ZnO, Tc replacing Zn, charge +1, spin 2, about Cs symmetry, nucleus: Tc with 5 O at 2.05 to 2.19 Å, part of the defect and with the most spin | DD-PBE0 on HSE06 geometries (remark: transition-metal guests' couplings missed their lab check; the orbital term is left out, and may be large) | isotropic ⁹⁹Tc hyperfine coupling a: -290 MHz | axial ⁹⁹Tc hyperfine coupling b (A∥ = a + 2b): -31.7 MHz
InGaZnO4 (space group P2/m), Tc on Ga's site, Ga and Zn ordered in rows, charge 0, spin 2, about Cs symmetry, nucleus: Tc with 5 O at 2.00 to 2.20 Å, part of the defect and with the most spin | DD-PBE0 on HSE06 geometries (remark: transition-metal guests' couplings missed their lab check; the orbital term is left out, and may be large) | isotropic ⁹⁹Tc hyperfine coupling a: -249 MHz | axial ⁹⁹Tc hyperfine coupling b (A∥ = a + 2b): -28.2 MHz